[HSE06-D3(BJ)//r²SCAN+rVV10] OH-terminated α-quartz SiO2(0001) (geminal silanols, 9.7 OH/nm²), etch step (*O)SiF3 + HCl(g) + NH3(g) → *OH + NH3(g) + SiClF3(g) (HCl breaking the last Si-O back bond, with NH3 as the proton's relay; once the site has reacted with 1 HF), in-plane cell area of 1.44 nm² (remark: r2SCAN+rVV10 missed its lab check on barriers; a barrierless path may exist; a higher saddle may lie on the way; the saddle covers only a later part of the step): relative TS energy (separated reactants = 0) = 0.29 eV
[HSE06-D3(BJ)//r²SCAN+rVV10] Ge(100)-(2×1) passivated with one H per dimer atom (two per dimer), etch step (*Ge)GeBr3 + Br(g) → *Ge• + GeBr4(g) (Br• breaking the last Ge-Ge back bond; once the site has reacted with 2 HBr), cell area 1.28 nm² (remark: this method missed its lab check on barriers; a barrierless path may exist; its electronic state is in doubt; semilocal DFT tends to lower or remove radicals' barriers; without the halogen atom's spin-orbit coupling): transition-state energy vs. reactants at infinite separation = -0.36 eV
[rev-vdW-DF2 on r²SCAN+rVV10 geometries] amorphous phase of CaMgSi2O6, reaction Ca-O + H2 → Ca-H + H-O of one molecule with one Ca-O bond, typical Ca–O bond of 2.36 Å, with 6 O around the attacked Ca and 1 Si, 1 Mg and 1 Ca on the leaving O, at angles of 104° and 129° to the bond (remark: barely checked against measurements; a learned potential made the glass; probably about 0.2 eV too low, to judge by coupled cluster on molecules; the search is unsure in glasses with a metal; the attacked bond doesn't fully break): transition-state energy relative to the gas-phase molecule and pristine glass = 2.56 eV, activation energy relative to the molecule's lowest-energy state next to the bond = 2.51 eV
[rev-vdW-DF2 on r²SCAN+rVV10 geometries] a-Si:H supercell of composition H12Si108 (hydrogen atomic fraction 10%), reaction Si-H + NH3 → Si-NH2 + H2 of one molecule with one Si-H bond, lowest located in a site search for this bond type (remark: barely checked against measurements; a learned potential made the glass; some cells of the glass have a lower form; probably about 0.2 eV too low, to judge by coupled cluster on molecules): transition-state energy relative to the gas-phase molecule and pristine glass = 0.45 eV
[r²SCAN+rVV10] boron-doped amorphous silica (4 B per 15 Si, Si30B8O72 supercell), reaction Si-O + H2 → Si-H + H-O of one molecule with one Si-O bond, lowest located in a site search for this bond type (remark: barely checked against measurements; the glass is a bond-switching model; probably about 0.2 eV too low, to judge by coupled cluster on molecules): transition-state energy relative to the gas-phase molecule and pristine glass = 2.11 eV
[r²SCAN on r²SCAN+rVV10 geometries] amorphous BN with sp² bonding, reaction B-N + H2S → B-SH + H-N of one molecule with one B-N bond, lowest located in a site search for this bond type (remark: barely checked against measurements; the glass is a bond-switching model; probably about 0.2 eV too low, to judge by coupled cluster on molecules): transition-state energy relative to the gas-phase molecule and pristine glass = 0.53 eV
[r²SCAN on r²SCAN+rVV10 geometries] amorphous SiOCN containing 11 atomic percent hydrogen (modeled as Si40O40N18C10H14), reaction Si-C + H2S → Si-SH + H-C of one molecule with one Si-C bond, 1.98 Å bond (chosen for low TS and low product), Si attacked with 2 O, 1 N and 1 C neighbours, leaving C with 2 H and 2 Si neighbours at 97°, 109° and 140° to the bond (remark: barely checked against measurements; the glass is a bond-switching model; probably about 0.2 eV too low, to judge by coupled cluster on molecules; includes a lasting rearrangement of the glass): transition-state energy relative to the gas-phase molecule and pristine glass = 1.52 eV
[r²SCAN+rVV10] BPSG (Si28B6P4O75 model, Si:B:P = 14:3:2), reaction P=O + H2 → P(H)-OH of one molecule with one P=O bond, averaged over 3 representative bonds (remark: barely checked against measurements; the glass is a bond-switching model; probably about 0.2 eV too low, to judge by coupled cluster on molecules): transition-state energy relative to the gas-phase molecule and pristine glass = 2.15 eV, activation energy relative to the molecule's lowest-energy state next to the bond = 2.12 eV
[r²SCAN+rVV10] amorphous phase of GeSe2, reaction Ge-Se + NH3 → Ge-NH2 + H-Se of one molecule with one Ge-Se bond, at a typical Ge–Se–Ge linkage of 101°, breaking bond 2.4 Å, target Ge bonded to 4 Se, leaving Se to 2 Ge (remark: barely checked against measurements; a learned potential made the glass; probably about 0.2 eV too low, to judge by coupled cluster on molecules; the highest of 2 saddles; a higher saddle may lie on the way): transition-state energy relative to the gas-phase molecule and pristine glass = 1.44 eV, activation energy relative to the molecule's lowest-energy state next to the bond = 1.06 eV
[rev-vdW-DF2 on r²SCAN+rVV10 geometries] a-SiC:H with 42 at.% H (modeled as Si40C44H60), reaction Si-C + H2S → Si-SH + H-C of one molecule with one Si-C bond, a single bond of length 1.9 Å selected for low TS energy, target Si bound to 4 C, departing C bound to 4 Si at 86°, 121° and 122° from the bond (remark: barely checked against measurements; the glass is a bond-switching model; probably about 0.2 eV too low, to judge by coupled cluster on molecules): transition-state energy relative to the gas-phase molecule and pristine glass = 1.34 eV, activation energy relative to the molecule's lowest-energy state next to the bond = 1.00 eV
[rev-vdW-DF2 on r²SCAN+rVV10 geometries] amorphous HfSiO4, reaction Hf-O + H2S → Hf-SH + H-O of one molecule with one Hf-O bond, at one 2 Å bond picked for a low transition state, with the attacked Hf bonded to 6 O, and the leaving O to 1 Si and 1 Hf at an angle of 164° to the bond (remark: barely checked against measurements; a learned potential made the glass; other bonds change too; probably about 0.2 eV too low, to judge by coupled cluster on molecules; the search is unsure in glasses with a metal; the attacked bond doesn't fully break; a higher saddle may lie on the way): transition-state energy relative to the gas-phase molecule and pristine glass = -0.13 eV, activation energy relative to the molecule's lowest-energy state next to the bond = 0.72 eV
[PBE0-D3(BJ) on r²SCAN+rVV10 geometries] amorphous phase of Ta2O5, reaction Ta-O + HBr → Ta-Br + H-O of one molecule with one Ta-O bond, for one 2.01 Å Ta–O bond chosen for its low-energy transition state, attacked Ta coordinated by 5 O, leaving O by 3 Ta, Ta–O–Ta angles 100° and 141° to that bond (remark: barely checked against measurements; a learned potential made the glass; probably about 0.2 eV too low, to judge by coupled cluster on molecules; the search is unsure in glasses with a metal; the attacked bond doesn't fully break): transition-state energy relative to the gas-phase molecule and pristine glass = 0.66 eV, activation energy relative to the molecule's lowest-energy state next to the bond = 0.34 eV
[rev-vdW-DF2 on r²SCAN+rVV10 geometries] amorphous As2Se3, reaction Se-Se + H2O → Se-OH + H-Se of one molecule with one Se-Se bond, at one 2.37 Å bond picked as typical, with the attacked Se bonded to 1 Se and 1 As, and the leaving Se to 1 Se and 1 As at an angle of 101° to the bond (remark: barely checked against measurements; a learned potential made the glass; probably about 0.2 eV too low, to judge by coupled cluster on molecules): transition-state energy relative to the gas-phase molecule and pristine glass = 1.29 eV, activation energy relative to the molecule's lowest-energy state next to the bond = 1.58 eV
[r²SCAN on r²SCAN+rVV10 geometries] amorphous phase of Zn2SiO4, reaction Zn-O + H2 → Zn-H + H-O of one molecule with one Zn-O bond, for one 3.4 Å bond chosen for a low-energy transition state, attacked Zn bonded to 3 O, leaving O bonded to 1 Si and 1 Zn at 107° and 120° to that bond (remark: barely checked against measurements; a learned potential made the glass; other bonds change too; probably about 0.2 eV too low, to judge by coupled cluster on molecules; the search is unsure in glasses with a metal; reducing the cations instead may be far more favourable; the attacked bond doesn't fully break; counted from a lower form of the glass): transition-state energy relative to the gas-phase molecule and pristine glass = 0.11 eV
[PBE0-D3(BJ) on r²SCAN+rVV10 geometries] amorphous phase of La2Si2O7, reaction Si-O + NH3 → Si-NH2 + H-O of one molecule with one Si-O bond, attack at Si 4-fold coordinated by O, leaving O linked to 1 Si and 2 La at 86° and 165° to the reacting bond, one 1.64 Å bond chosen for low product energy (remark: barely checked against measurements; a learned potential made the glass; other bonds change too; probably about 0.2 eV too low, to judge by coupled cluster on molecules; the search is unsure in glasses with a metal): transition-state energy relative to the gas-phase molecule and pristine glass = 1.73 eV
[RPBE//r²SCAN+rVV10] Si(100)-(2×1) passivated with one Cl per dimer atom (two per dimer), etch step (*Ge)2(*SiCl)SiCl + Cl(g) → (*Ge)(*SiCl)SiCl2 + *Ge• (Cl• breaking the Si-Ge back bond, from the Si side; Ge in place of two of the site's Si neighbours), cell area 1.18 nm² (remark: r2SCAN+rVV10 missed its lab check on barriers; semilocal DFT tends to lower or remove radicals' barriers; the saddle covers only part of the step; the saddle may be that of another motion; without the halogen atom's spin-orbit coupling): transition-state energy vs. reactants at infinite separation = 0.10 eV
[rev-vdW-DF2 on r²SCAN+rVV10 geometries] amorphous Si2N2O, reaction Si-O + CH3OH → Si-OCH3 + H-O of one molecule with one Si-O bond, mean over 3 typical bonds (remark: barely checked against measurements; a learned potential made the glass; probably about 0.2 eV too low, to judge by coupled cluster on molecules; at some sites the attacked bond doesn't fully break; at some sites a higher saddle may lie on the way): transition-state energy relative to the gas-phase molecule and pristine glass = 3.51 eV
[r²SCAN+rVV10] amorphous phase of Hf2Si2O5N2, reaction Si-N + H2 → Si-H + H-N of one molecule with one Si-N bond, lowest located in a site search for this bond type (remark: barely checked against measurements; a learned potential made the glass; probably about 0.2 eV too low, to judge by coupled cluster on molecules; the search is unsure in glasses with a metal; the attacked bond doesn't fully break; a higher saddle may lie on the way): transition-state energy relative to the gas-phase molecule and pristine glass = 1.34 eV
[HSE06-D3(BJ)//r²SCAN+rVV10] fluorinated w-ZnO(10-10) (11.9 F/nm²), ligand transfer F* + B(OCH3)3 → OCH3* + BF(OCH3)2, which hands OCH3 to a top Zn atom (originally bonded to 4 F and 1 O), cell area 1.34 nm² (remark: r2SCAN+rVV10 missed its lab check on barriers; a higher saddle may lie on the way; a lower path may exist; the saddle covers only a later part of the step; the surface is metastable, as it has a lower form): transition-state energy vs. reactants at infinite separation = -0.36 eV
[PBE0-D3(BJ) on r²SCAN+rVV10 geometries] amorphous AlN, reaction Al-N + CH3OH → Al-OCH3 + H-N of one molecule with one Al-N bond, at one 1.9 Å bond picked for a low transition state, with the attacked Al bonded to 4 N, and the leaving N to 5 Al at angles of 85°, 96°, 104° and 133° to the bond (remark: barely checked against measurements; a learned potential made the glass; other bonds change too; probably about 0.2 eV too low, to judge by coupled cluster on molecules; the search is unsure in glasses with a metal; the attacked bond doesn't fully break): transition-state energy relative to the gas-phase molecule and pristine glass = 2.34 eV
[r²SCAN on r²SCAN+rVV10 geometries] amorphous phase of Al3O3N, reaction Al-N + NH3 → Al-NH2 + H-N of one molecule with one Al-N bond, single site chosen for low TS energy, bond length: 2.04 Å, attacked Al coordination: 1 O + 3 N, leaving N coordination: 4 Al, angles to the bond at that N: 107°, 110°, 112° (remark: barely checked against measurements; a learned potential made the glass; other bonds change too; probably about 0.2 eV too low, to judge by coupled cluster on molecules; the search is unsure in glasses with a metal): transition-state energy relative to the gas-phase molecule and pristine glass = 1.39 eV
[rev-vdW-DF2 on r²SCAN+rVV10 geometries] amorphous GeSe, reaction Ge-Se + NH3 → Ge-NH2 + H-Se of one molecule with one Ge-Se bond, at one 2.43 Å bond picked for a low transition state, with the attacked Ge bonded to 2 Se and 2 Ge, and the leaving Se to 2 Ge at an angle of 94° to the bond (remark: barely checked against measurements; a learned potential made the glass; probably about 0.2 eV too low, to judge by coupled cluster on molecules; the highest of 2 saddles): transition-state energy relative to the gas-phase molecule and pristine glass = 0.95 eV, activation energy relative to the molecule's lowest-energy state next to the bond = 1.36 eV
[rev-vdW-DF2//r²SCAN+rVV10] bare GaAs(001)-β2(2×4), reaction AsH2C(CH3)3(g) → AsHC(CH3)3* + H* (dissociative adsorption) at the two atoms of one dimer (bare As and bare As), outermost-layer dimer, 2.55 nm² slab cell (remark: r2SCAN+rVV10 missed its lab check on barriers; a higher saddle may lie on the way): saddle-point energy relative to the separated reactants = 1.44 eV, barrier for the reverse reaction = 0.45 eV
[r²SCAN+rVV10] hydroxylated monoclinic HfO2(-111), with 2.3 terminal OH and 2.3 bridging OH per nm², reaction O-H* + MgCp2 → O-Mg(C5H5)* + CpH (first ligand exchange), 1.31 nm² cell (remark: this method missed its lab check on barriers; a higher saddle may lie on the way; a lower path may exist; other bonds change too): relative energy of the TS (separated reactants = 0) = -1.06 eV, backward activation energy from the adsorbed product complex = 0.94 eV
[rev-vdW-DF2//r²SCAN+rVV10] hydroxylated TiO2 (anatase) (001), 4.7 terminal OH/nm^2, reaction (O)2Ti(NMe2)2* + H2O → (O)2Ti(NMe2)(OH)* + HNMe2 (co-reactant's ligand exchange; following O-H* + Ti(NMe2)4 → O-Ti(NMe2)3* + HNMe2 and then O-H* + O-Ti(NMe2)3* → (O)2Ti(NMe2)2* + HNMe2; the grafted Ti is bonded to two O of the surface), surface supercell of 1.28 nm² (remark: r2SCAN+rVV10 missed its lab check on barriers; the starting fragment isn't quite the equation's): saddle-point energy relative to the separated reactants = -0.10 eV, E_a,rev (largest minimum-to-saddle rise) = 0.97 eV, overall energy barrier including desorption (largest rise from any state to a later one) = 0.84 eV
[rev-vdW-DF2 on r²SCAN+rVV10 geometries] amorphous GeS2, reaction Ge-S + HCl → Ge-Cl + H-S of one molecule with one Ge-S bond, at one 2.21 Å bond picked as typical, with the attacked Ge bonded to 4 S, and the leaving S to 2 Ge at an angle of 98° to the bond (remark: barely checked against measurements; a learned potential made the glass; probably about 0.2 eV too low, to judge by coupled cluster on molecules; leaves out any barrier to the bond's final parting): transition-state energy relative to the gas-phase molecule and pristine glass = 1.01 eV, activation energy relative to the molecule's lowest-energy state next to the bond = 0.79 eV
[r²SCAN+rVV10] amorphous phase of Zr2Al2O7, reaction Zr-O + NH3 → Zr-NH2 + H-O of one molecule with one Zr-O bond, reaction at one typical 2.02 Å bond, where the attacked Zr has 7 O ligands and the departing O binds 1 Al and 2 Zr at 106° and 121° to that bond (remark: barely checked against measurements; a learned potential made the glass; other bonds change too; probably about 0.2 eV too low, to judge by coupled cluster on molecules; the search is unsure in glasses with a metal; the attacked bond doesn't fully break; includes a lasting rearrangement of the glass): transition-state energy relative to the gas-phase molecule and pristine glass = 3.28 eV
[rev-vdW-DF2 on r²SCAN+rVV10 geometries] SiCO glass without hydrogen (carbon content 9 at.%, represented by Si42C10O64), reaction Si-C + HBr → Si-Br + H-C of one molecule with one Si-C bond, single site chosen for low TS energy, bond length: 1.97 Å, attacked Si coordination: 2 O + 2 C, leaving C coordination: 4 Si, angles to the bond at that C: 84°, 104°, 129° (remark: barely checked against measurements; the glass is a bond-switching model; probably about 0.2 eV too low, to judge by coupled cluster on molecules): transition-state energy relative to the gas-phase molecule and pristine glass = 1.18 eV, activation energy relative to the molecule's lowest-energy state next to the bond = 1.38 eV
[HSE06-D3(BJ)//r²SCAN+rVV10] a-Si3N4 with 4.3 NH2/nm² and 4.3 NH/nm², etch step (*N)2(*NH)SiF + HCl(g) → (*N)2SiClF···*NH2 (HCl adding across the Si-N back bond (to *NH)), initial Si coordination: F 1.61, N 1.70, N 1.78, N 1.82 Å, cell area 1.16 nm² (remark: r2SCAN+rVV10 missed its lab check on barriers; a barrierless path may exist; a higher saddle may lie on the way; its edge-sharing tetrahedra may be unusually reactive; one patch of a glass that a learned potential made; one site of one small amorphous model; other bonds change too; the surface is metastable, as it has a lower form): relative TS energy (separated reactants = 0) = 0.24 eV, reverse activation barrier = 2.52 eV
[PBE0-D3(BJ) on r²SCAN+rVV10 geometries] organosilicate glass (SiCOH) with one methyl group to each Si (modelled as Si22C22O33H66), reaction Si-CH3 + H2S → Si-SH + CH4 of one molecule with one Si-CH3 bond, at one 1.84 Å bond picked as typical, with the attacked Si bonded to O at 1.63, O at 1.63, O at 1.63 and C at 1.84 Å, and the leaving C to 3 H and 1 Si at angles of 111°, 111° and 111° to the bond (remark: barely checked against measurements; the glass is a bond-switching model; probably about 0.2 eV too low, to judge by coupled cluster on molecules): transition-state energy relative to the gas-phase molecule and pristine glass = 2.39 eV, activation energy relative to the molecule's lowest-energy state next to the bond = 2.47 eV
[rev-vdW-DF2 on r²SCAN+rVV10 geometries] amorphous SiOₓ with x = 1.5 (modelled as Si44O66), reaction Si-Si + HCl → Si-Cl + H-Si of one molecule with one Si-Si bond, lowest found in a search over such bonds (remark: barely checked against measurements; the glass is a bond-switching model; probably about 0.2 eV too low, to judge by coupled cluster on molecules): transition-state energy relative to the gas-phase molecule and pristine glass = 0.76 eV
[r²SCAN on r²SCAN+rVV10 geometries] x = 1.75 composition of a-SiOₓ modeled by Si40O70, reaction Si-O + H2 → Si-H + H-O of one molecule with one Si-O bond, single typical bond, r = 1.63 Å, nearest neighbors 3 O + 1 Si for the attacked Si and 2 Si for the leaving O, θ(Si–O–Si) = 144° (remark: barely checked against measurements; the glass is a bond-switching model; probably about 0.2 eV too low, to judge by coupled cluster on molecules): transition-state energy relative to the gas-phase molecule and pristine glass = 2.99 eV, activation energy relative to the molecule's lowest-energy state next to the bond = 3.05 eV